{"compound": "Ag₄ScY", "space_group": "#12", "system": "biaxially strained by +1.5% in the (010) plane, cell otherwise fixed", "method": "hybrid DFT (HSE06)", "density of states within about 0.2 eV of the Fermi level [states/eV per atom]": 0.349, "energy relative to the unstrained cell [meV/atom]": 4.987, "mean in-plane stress, positive in tension [GPa]": 2.529}
{"compound": "Cl₆CrMg", "space_group": "#148", "method": "PBEsol+U", "density of states within about 0.2 eV of the Fermi level [states/eV per atom]": 0.557, "spin polarisation near the Fermi level [%]": 91.54, "largest spin moment on one atom [μB]": 2.722}
{"compound": "CdSn", "space_group": "Pm-3m", "method": "hybrid DFT (HSE06)", "density of states within about 0.2 eV of the Fermi level [states/eV per atom]": 0.411, "mean Fermi velocity [10⁵ m/s]": 14.46}
{"compound": "HfNb3C2P2", "space_group": "P3m1", "method": "hybrid DFT (HSE06)", "density of states within about 0.2 eV of the Fermi level [states/eV per atom]": 0.212}
{"compound": "ε-Cu₃Sn", "space_group": "#59", "system": "-1.2% biaxial strain parallel to (010)", "method": "PBEsol+D3(BJ)", "density of states within about 0.2 eV of the Fermi level [states/eV per atom]": 0.258}
{"compound": "HgInSc₂", "space_group": "#225", "method": "AM05", "density of states within about 0.2 eV of the Fermi level [states/eV per atom]": 0.993, "mean Fermi velocity [10⁵ m/s]": 2.347}
{"compound": "In2B2N3As", "space_group": "Pmm2", "method": "BEEF-vdW", "density of states within about 0.2 eV of the Fermi level [states/eV per atom]": 0.266}
{"compound": "Ga3PSb2", "space_group": "P3m1", "system": "+3% shear strain between [0001] and [11-20]", "method": "DFT (r2SCAN)", "density of states within about 0.2 eV of the Fermi level [states/eV per atom]": 0.030, "energy relative to the unstrained cell [meV/atom]": 2.522, "shear stress [GPa]": 1.040}